formula & symmetry & case & theory & V/N [Å³/atom] \\
\hline
tetragonal AgNb & P4/mmm, No. 123 & - & DFT (PBEsol) & 16.8 \\
tetragonal AgZnPt$_2$ & P4/mmm, No. 123 & biaxial ε$_∥$ = -3%, (001) plane & DFT (PBE) & 15.4 \\